Simulation summary

Q: What does r2SCAN give for an O atom (bonded to 3 In and 1 Zn; 2.84 Å from the defect) at interstitial H (charge -1; as a hydroxyl; nearest metals In at 2.5 Å, Zn at 2.5 Å, In at 2.6 Å, In at 2.7 Å and In at 3.0 Å) in amorphous In-Zn oxide (In:Zn = 2:1) (remark: such values missed their lab check; a learned potential made the glass; it may ionize in a larger cell; metals trap two of the electrons, and in HSE06 such forms are almost never as stable as charge +1)?
A: The quadrupole coupling C_Q of ¹⁷O is 3.92 MHz and the field-gradient asymmetry η is 0.52.